| formula | case | functional | remark | result |
|---|---|---|---|---|
| clean TiN(100) surface | C atom (bonded to 3 H and N; one of 8 alike) of intact adsorbed Sn(NMe2)4, coverage 0.86 per nm² | r²SCAN+rVV10 | at best metastable, as a reacted form is lower | smallest bonded C–H distance 1.10 Å; C-H bond length (max) 1.11 Å; carbon–nitrogen bond length 1.44 Å; height relative to the topmost heavy atom of the surface before adsorption 2.8 Å |
| bare Si(100), with buckled dimers (p(2×2)) | C atom (bonded to 2 H, N and C; C-N 1.46 Å, C-C 1.53 Å; one of 2 alike) of intact adsorbed Zr(NEtMe)4, coverage 0.42 per nm² | r²SCAN+rVV10 | partly dissociated, with a bond stretched by over 18% | smallest bonded C–H distance 1.09 Å; C-H bond length (max) 1.10 Å; height relative to the topmost heavy atom of the surface before adsorption 3.5 Å |